First-principles data

am-InGaZnO4, O atom (bonded to 2 In and 1 Ga at 1.85 to 2.22 Å), defect-free, quenched sample 8 by HSE06 on r2SCAN geometries (remark: such values missed their lab check; a learned potential made the glass) => ¹⁷O C_Q 5.36 MHz